Calculated properties

A surface Co atom (bonded to 9 Co, and to Al of the adsorbate; level with the adsorbate-free surface's top heavy atom; one of 3 alike) beside reacted AlEt3 (split into C4H10Al (on Co) and C2H5 (on Co)) on clean Co(0001) (θ = 1.19 nm⁻²) was studied in r2SCAN+rVV10 (remark: other products may be lower), where its Co-Co bond length (min) equals 2.38 Å, its d_max(Co–Co) equals 2.50 Å and its Co–Al bond length to the adsorbate equals 2.49 Å.